Calculated properties

Calculations on a C atom (bonded to 3 H and N; one of 2 alike) of intact adsorbed 1,3-dimethylimidazol-2-ylidene on OH-terminated m-HfO2(-111) (terminal OH: 2.3 nm⁻², bridging OH: 2.3 nm⁻²) (at a coverage of 0.76/nm²) with HSE06 ΔSCF on r2SCAN+rVV10 geometries (remark: its lab check passed, but had no case like this) yield a core-level C 1s binding energy (from the vacuum level of the adsorbate-free surface, calibrated to one measured line) of 291.51 eV.
Calculations on a C atom (in C2HF3O2; bonded to 3 F and C) of reacted CF3COOH (inserted into a surface Si-Si bond) on H–Si(100)(2×1) with one Si–H bond per dimer atom (at a coverage of 0.85/nm²) with r2SCAN ΔSCF on r2SCAN+rVV10 geometries (remark: other products may be lower; less sure, as electrons probably drifted into a level that the hole pulls down) yield a core-level C 1s binding energy (from the vacuum level of the adsorbate-free surface, calibrated to one measured line) of 296.79 eV.
With PBEsol ΔSCF on r2SCAN+rVV10 geometries, we obtain for a C atom (in C4F5; bonded to F and 2 C) of reacted hexafluorobutadiene (split into C5H3F5 (with CH3 from the slab, with no bond to the surface) and F (on Si)) on amorphous SiO2 surface with Si-CH3 species at an areal density of 4.1 nm⁻² (at a coverage of 0.69/nm²) (remark: its lab check passed, but had no case like this; one small patch, and a learned potential made the glass; other products may be lower) a core-level C 1s binding energy (from the vacuum level of the adsorbate-free surface, calibrated to one measured line) of 293.58 eV.
With RPBE ΔSCF on r2SCAN+rVV10 geometries, we obtain for a C atom (bonded to O and W, and to Ir of the surface; one of 2 alike) of intact adsorbed W(CO)6 on clean Ir(111) (at a coverage of 0.98/nm²) (remark: its lab check passed, but had no case like this; at best metastable, as a reacted form is lower) a core-level C 1s binding energy (from the Fermi level, calibrated to one measured line) of 285.36 eV.